Computed values

| formula | system | method | remark | result |
|---|---|---|---|---|
| clean (100) surface of TiN | reaction TiI4 → TiI3* + I* at a full inhibitor layer of butanethiol (bound by BuSH → C4H9S* + ½ H2; 5.6 per nm²), less one molecule per cell,, surface cell area 1.78 nm², p = 10 Pa | transition-state theory on optB88-vdW//r2SCAN+rVV10 | not checked against measurements; the inhibitors move aside, over an unknown barrier; the product can fall back, so it assumes a further step that takes 1 s; the reference layer relaxed to a lower form; with estimated vibrations | log10 of the site-normalized net reaction rate in s⁻¹ at 250 °C, with competing channels neglected -16.5; log10 of the site-normalized net reaction rate in s⁻¹ at 400 °C, with competing channels neglected -15.9; log10 of the site-normalized net reaction rate in s⁻¹ at 550 °C, with competing channels neglected -15.4 |
| a-SiO2 with an OH site density of 4.1 sites/nm² | reaction O-[C3H9Si]* + Ru(EtCp)(NC4H4) → O-Ru(NC4H4)* + [C3H9Si]EtCp (Ru(EtCp)(NC4H4) = (ethylcyclopentadienyl)(pyrrolyl)ruthenium) at a full inhibitor layer of (dimethylamino)trimethylsilane (bound by SiMe3(NMe2) + H* → SiC3H9* + C2H7N; 2.8 per nm²), less one molecule per cell,, surface cell area 1.45 nm², p = 10 Pa | transition-state theory on r2SCAN+rVV10 | not checked against measurements; a higher saddle may lie on the way; from a constrained structure, not a true saddle; one patch of a glass that a learned potential made; the slab has a lower form; with estimated vibrations | lg(A/s⁻¹) for the forward reaction of the adsorbed reactant, T = 250 °C 11.8; common logarithm of the forward reaction rate coefficient (per second, from the adsorbed state) at 250 °C -25.5 |
| bare (111) face of copper | reaction HfCp(NMe2)3 → Hf(C5H5)(NMe2)2* + NMe2* (HfCp(NMe2)3 = (cyclopentadienyl)tris(dimethylamido)hafnium) at a full inhibitor layer of thiophene (bound by thiophene → C4H3S* + ½ H2; 4.7 per nm²), 1.48 nm² surface unit cell | r2SCAN+rVV10 | not checked against measurements; from a constrained structure, not a true saddle; the inhibitors move aside, over an unknown barrier | transition-state energy relative to the separated reactants 3.07 eV; barrier height measured from the adsorbed state 3.77 eV; ΔE_TS = E_TS(with inhibitor) − E_TS(without inhibitor), best site on each surface 3.85 eV |
| bare (0001) face of cobalt | reaction [C4H7O]* + Ru(tmm)(CO)3 → [C4H7O]Ru(tmm)(CO)2* + CO (Ru(tmm)(CO)3 = tricarbonyl(trimethylenemethane)ruthenium) at a full inhibitor layer of butanal (bound by butanal → C4H7O* + ½ H2; 6.1 per nm²), less one molecule per cell,, surface cell area 1.47 nm², p = 10 Pa | transition-state theory on optB88-vdW//r2SCAN+rVV10 | not checked against measurements; a structure isn't fully relaxed; from a constrained structure, not a true saddle; the final products' energy is unknown; the reference layer relaxed to a lower form; with estimated vibrations | log10 of the site-normalized net reaction rate in s⁻¹ at 150 °C, with competing channels neglected -40.8; log10 of the site-normalized net reaction rate in s⁻¹ at 250 °C, with competing channels neglected -33.2; log10 of the site-normalized net reaction rate in s⁻¹ at 350 °C, with competing channels neglected -28.1 |
| bare (0001) face of ruthenium | reaction [C8H17S]* + HfCp(NMe2)3 → NMe2* + [C8H17S]Hf(C5H5)(NMe2)2 (HfCp(NMe2)3 = (cyclopentadienyl)tris(dimethylamido)hafnium) at a full inhibitor layer of 1-octanethiol (bound by OctSH → C8H17S* + ½ H2; 5.7 per nm²), less one molecule per cell,, surface cell area 1.57 nm², p = 10 Pa | transition-state theory on rev-vdW-DF2//r2SCAN+rVV10 | not checked against measurements; from a constrained structure, not a true saddle; the final products' energy is unknown; the reference layer relaxed to a lower form; with estimated vibrations | log10 of the site-normalized net reaction rate in s⁻¹ at 150 °C, with competing channels neglected -71.0; log10 of the site-normalized net reaction rate in s⁻¹ at 250 °C, with competing channels neglected -58.8; log10 of the site-normalized net reaction rate in s⁻¹ at 350 °C, with competing channels neglected -50.4 |
| pristine C54-TiSi2(001) | reaction C2H5O* → C2H5* + O* at a full inhibitor layer of ethanol (bound by EtOH → C2H5O* + H*; 5.1 per nm²), 1.57 nm² surface unit cell | rev-vdW-DF2//r2SCAN+rVV10 | r2SCAN+rVV10 missed its lab check on layers' densities and losses; a lower path may exist; other bonds change too; the slab has a lower form | activation barrier 1.68 eV |
| HfO2(-111) (monoclinic, chlorinated, terminal Cl 2.3/nm², bridging Cl 6.9/nm²) | reaction Cl* + Hf(NEtMe)4 → NEtMe* + HfCl(NEtMe)3 (Hf(NEtMe)4 = tetrakis(ethylmethylamido)hafnium), 1.31 nm² surface unit cell | r2SCAN+rVV10 | not checked against measurements; includes the strain of a crowded layer | reaction energy from the separated reactants to the adsorbed products -0.73 eV; ΔE_rxn (separated reactants → separated products) 0.02 eV; product desorption energy 0.74 eV |
| amorphous MoO3 with 4.1 OH per nm² (a model of molybdenum's native oxide), carrying the product of Ru(dmbd)(CO)3 → Ru(dmbd)(CO)2* + CO | reaction Ru(dmbd)(CO)2* + H2 → Ru(dmbd)(CO)(H2)* + CO, surface cell area 1.46 nm², p = 10 Pa | transition-state theory on r2SCAN+rVV10 | not checked against measurements; from a constrained structure, not a true saddle; its electronic state is in doubt; one patch of a glass that a learned potential made; the precursor's own reaction is doubtful; with estimated vibrations | lg(A/s⁻¹) for the forward reaction of the adsorbed reactant, T = 250 °C 14.0; common logarithm of the forward reaction rate coefficient (per second, from the adsorbed state) at 250 °C 1.0 |